Calculated properties

HSE predicts that orthorhombic CuGe3As4(010) surface in Pmn21, No. 31 (13.3 Å film) has a calculated VBM–CBM gap of 0.00 eV.

HSE03 predicts that a neutral Au vacancy (site 3 of 4) in Au4InSi in P-1 (36-atom cell) has a density of states N(E) averaged over approximately E_F ± 0.4 eV of 0.276 states/eV per atom.

MACE-MPA-0+D3(BJ) (machine-learned potential) predicts that monoclinic Bi6Se2S4Te3 in Cm, No. 8 has a G_H of 16.89 GPa, a VRH-averaged elastic modulus E of 43.53 GPa, an ω_max(Γ) of the simulation cell of 237.1 cm^-1, a Bi2Se2Te–Bi2S2Te mixing energy (R3m endmembers as reference) of 1.917 meV/atom and a Hill-averaged Poisson ratio of 0.289.

SOGGA predicts that an indium atom occupying a calcium lattice site (In_Ca) (site 3 of 3) in CaSiO3-walstromite (1 in 6) has a substitutional energy of 5.17 eV.

HSE predicts that rhombohedral V2WMo2(10-11) surface in R-3m, No. 166 (7.2 Å film) has a calculated VBM–CBM gap of 0.00 eV.

HSE gives trigonal PtNiAgAl3(11-20) surface in P3m1, No. 156 (8.6 Å film) an electron work function of 4.38 eV.

MACE-MPA-0 (machine-learned potential) gives a silicon atom occupying an aluminum lattice site (Si_Al) in monoclinic Y2InAlN4 in Pm, No. 6 (1 in 4) a substitutional energy of 0.53 eV.

vdW-DF2 predicts that monoclinic W4Te7S in Pm, No. 6 (remark: doubtful: it includes the strain energy of another functional's geometry) has a WTe2–WS2 mixing energy (Pmn21 endmembers as reference) of 39.18 meV/atom.